Crystal & Space group & Functional & Remark & Result \\
\hline
ScMn3Pb2 & P-3m1 & MACE-MPA-0 (machine-learned potential) & not the ground state & θ_D from the mean sound velocity 231.6 K \\
LaPdTe & P-6m2 & HSE12 & - & θ_D from the mean sound velocity 252.8 K \\
Ti2WAl5 & Pmm2 & DFT-HSE06 & - & θ_D from the mean sound velocity 495.3 K \\
Cd4HgTe5 & I-4 & DFT-PBEsol & - & θ_D from the mean sound velocity 155.1 K \\
CaPdCuGa & R3m & DFT-PBEsol & - & θ_D from the mean sound velocity 269.4 K \\
CaLiP & P63/mmc & DFT-PBEsol & - & θ_D from the mean sound velocity 541.6 K \\
RuPtCuAl & F-43m & DFT-PBEsol & - & θ_D from the mean sound velocity 391.7 K \\
NbSi4GeC4 & Cm & DFT-PBEsol & - & θ_D from the mean sound velocity 633.4 K \\
HfGeO4 & Pmmm & DFT-PBEsol & - & θ_D from the mean sound velocity 547.2 K; reciprocal of the direction-averaged inverse hole effective mass 1.967 m0 \\
Nb2WVC4 & Cm & DFT-PBEsol & - & θ_D from the mean sound velocity 616.7 K \\
KLi2Bi & Pmmn & MACE-MPA-0+D3(BJ) (machine-learned potential) & - & θ_D from the mean sound velocity 192.3 K \\
B4P2BiSb & P-4m2 & HISS & - & θ_D from the mean sound velocity 597.5 K \\